Computed values

Formula  Symmetry  Case  Method  Calculated direct band gap [eV]
MgCdSSe  Pmm2  under biaxial strain of +1.6% in the (010) plane, other dimensions fixed  DFT-PBEsol  1.531